Calculated properties

Within harmonic transition-state theory on rev-vdW-DF2, RhCl(CO)₂(ads) → RhCl(CO)(ads) + CO(ads) on Rh(100) (remark: this method missed its lab check on barriers; it probably has a faster way to split) is found to have a log₁₀ of the forward rate constant kf (s⁻¹) at 200 °C of 12.2, a log₁₀ of the forward rate constant kf (s⁻¹) at 300 °C of 12.3, a log₁₀ of the forward rate constant kf (s⁻¹) at 400 °C of 12.4, a log10 of the reverse rate constant in s⁻¹ at 300 °C, per site at unit coverages of 9.2 and a log₁₀ of the surface reaction probability per collision from the gas phase at 300 °C of 0.0.